First-principles data

r2SCAN gives an O atom (bonded to 1 In, 1 Ga and 2 Zn; 3.20 Å from the defect) at interstitial H (charge +1; as a hydroxyl; nearest metals Ga at 2.2 Å, Zn at 2.3 Å, Zn at 2.4 Å, In at 3.1 Å and Ga at 3.1 Å) in amorphous InGaZnO4 of low density (4.75 g/cm³) (remark: such values missed their lab check; a learned potential made the glass; includes a lasting rearrangement of the glass) a ¹⁷O QCC (C_Q) of -2.76 MHz and a quadrupolar asymmetry of 0.80.
HSE06 on r²SCAN geometries predicts that an O atom (bonded to 2 In and 1 Zn; to 2 In and 2 Zn without the defect; 3.19 Å from the defect) at an O vacancy (charge +2; the missing O was bonded to 3 In and 1 Zn; nearest metals In at 2.3 Å, In at 2.3 Å, Zn at 2.6 Å, In at 2.6 Å and In at 3.7 Å) in amorphous indium gallium zinc oxide with an atomic ratio of In:Ga:Zn = 5:1:3 (remark: such values missed their lab check; a learned potential made the glass; the sign means little, as η is near 1) has a ¹⁷O QCC (C_Q) of -4.07 MHz.
r2SCAN predicts that an O atom (bonded to 1 In, 1 Ga and 2 Zn; to 1 Ga and 2 Zn without the defect; 2.69 Å from the defect) at interstitial H (charge -1; as a hydroxyl; nearest metals Zn at 2.3 Å, Ga at 2.3 Å, Zn at 2.6 Å, Zn at 2.7 Å and In at 2.7 Å) in amorphous indium gallium zinc oxide with an atomic ratio of In:Ga:Zn = 4:2:3 (remark: such values missed their lab check; a learned potential made the glass; metals trap two of the electrons, and in HSE06 such forms are almost never as stable as charge +1) has a ¹⁷O QCC (C_Q) of 2.37 MHz and a quadrupolar asymmetry of 0.13.
LAK on r²SCAN geometries gives an O atom (neighbours Ga at 1.82 Å (which has 4 O), In at 2.05 Å (5 O), In at 2.22 Å (7 O); 2.52 Å from the defect) at an O vacancy holding two H (charge 0; as two H on metals; the missing O was bonded to 1 In and 2 Ga; nearest metals Ga at 1.8 Å, In at 2.2 Å, Ga at 2.5 Å, Ga at 2.9 Å and Ga at 3.5 Å) in amorphous In-Ga mixed oxide with a molar In-to-Ga ratio of 3:1 (remark: such values missed their lab check; a learned potential made the glass) a ¹⁷O QCC (C_Q) of 5.46 MHz and a quadrupolar asymmetry of 0.17.